[DFT-r2SCAN] O vacancy with added H near the amorphous HfO₂/amorphous InGaZn₄O₇ interface, 5.4 angstroms inside the HfO₂ (amorphous) from interface 1 (remark: one site in one model; the defect moves or rebonds away from this site; a lower structure may be missing; the passivant doesn't stay bonded at the defect; not checked against measurements): binding energy (positive if bound) relative to interstitial H 4.7 Å into the amorphous HfO2 (Fermi level at the VBM of amorphous InGaZn4O7) = -0.44 eV, binding energy (positive if bound) relative to interstitial H 4.7 Å into the amorphous HfO2 (Fermi level at mid-gap of amorphous InGaZn4O7) = -0.44 eV, binding energy (positive if bound) relative to interstitial H 4.7 Å into the amorphous HfO2 (Fermi level at the CBM of amorphous InGaZn4O7) = -0.44 eV